Calculated properties

orthorhombic SrIn₄O₆ in Cmcm was studied in r²SCAN, where its volume equals 14.4 Å³/atom.